Computed values

compound	space group	functional	pressure coefficient dω/dp of the highest optical phonon [cm-1/GPa]	Grüneisen parameter of the highest-frequency mode	minimum phonon Gruneisen parameter with a low-frequency cutoff of 50 cm-1	K [GPa]
tetragonal Pt2TbSi2	I4/mmm	r²SCAN	9.1	3.03	1.29	147
AgIn(SeO4)2	C2/m	r²SCAN	6.7	0.20	-2.2	29
orthorhombic Sc5As4Te	Immm	r²SCAN	6.5	1.97	0.0	86
rhombohedral CaCN2	R-3m	r²SCAN	8.9	0.30	-0.08	70